TiAl₂ [Cmmm, #65], neutral Al vacancy (site 1 of 3), 36-atom host supercell
functional: PBEsol
density of states within about 0.4 eV of the Fermi level: 0.555 states/eV per atom

PdAl₂ (3 1 1) [Fm-3m, #225], film thickness 8.9 Å
functional: r2SCAN+rVV10
work function: 4.42 eV

Zr₂VZn₃ [R-3m, #166]
functional: PET-OMat-S (machine-learned potential)
shear modulus (Hill average): 38.50 GPa
Young's modulus (Hill average): 102.0 GPa
highest zone-centre vibration of the computed cell: 287.5 cm⁻¹
energy of mixing from ZrV2 and ZrZn2 in the Fd-3m structure: 55.67 meV/atom
Poisson's ratio (Hill average): 0.325
longitudinal speed of sound in a polycrystal: 4.603 km/s

B1 AlN (1 1 0), film thickness 4.3 Å
functional: PBE+D3(BJ)
calculated band gap: 0.00 eV
measured: bulk AlN (hexagonal, P63mc): band gap 6.28 eV (0 K)

HfGeO4 [I41/a], Nb substituting for Hf, 1 in 4
functional: PBE
lattice constant a: 4.901 Å
lattice constant c: 10.54 Å
mean distance from the doped site to its 8 nearest neighbours: 2.188 Å
change in volume per atom: -0.902 %

Hf₃SeS₅, 2D sheet
functional: LDA
remark: doubtful
ionization potential: 6.93 eV

GeBi₂Te₄, Sb-for-Te substitution (3-fold site) in a sheet, 1 in every 16 substituted
functional: LDA
remark: doubtful
net spin moment of the cell: 0.397 μB
largest spin moment on one atom: 0.078 μB

ordered In₀.₂Ga₀.₈As (1 0 0) [Imm2, #44], film thickness 6.2 Å
functional: WC
ionization potential: 5.05 eV